Simulation summary

When Co-doped Cu(100) (one substitutional dopant, site 5.4 Å below the surface) is calculated with rev-vdW-DF2 (remark: a lower magnetic state may have been missed), the Co height above the topmost atoms of the clean surface is -5.37 Å, the Co displacement from the ideal lattice site is 0.01 Å, the distance between Co and the closest Cu atom is 2.53 Å, the atoms-in-molecules (AIM) charge of cobalt is -0.01 e and the greatest distance moved by a host atom is 0.03 Å.